First-principles data

[HSE12] Pb4CdSe2STe2 (Cm) (remark: doubtful: it includes the strain energy of another functional's geometry): energy of mixing from Pb4CdSe3Te2 and Pb4CdS3Te2 in the R-3m structure = 0.799 meV/atom